{"formula": "SrPS4", "sg": "#2", "case": "(110) surface plane, film thickness 10.8 Å", "xc": "r2SCAN+rVV10", "theoretical minimum direct band gap [eV]": 2.660}